First-principles data

We ran HSE06+D3(BJ) on interstitial hydrogen near the interface between amorphous HfO₂ and monolayer WSe₂ (monolayer WSe₂, 0.4 Å from interface 2, O CN = 1 at q = +1, Hf CN = 1 at q = -1) (remark: one site in one model; one charge is only metastable; its depth differs with its charge; this method missed its lab check; includes rebonding) and found that its vertical 0 → +1 transition level above the valence band maximum of monolayer WSe₂ is 0.36 eV, its E_rel (q: 0 → +1, after the vertical transition) is 3.11 eV and its total mass-weighted displacement, +1/0 is 5.3 amu^½ Å.